Calculated properties

## PtRhFe2 (P4/mmm, No. 123)
r²SCAN results
states at the Fermi level: 0.50 per eV per atom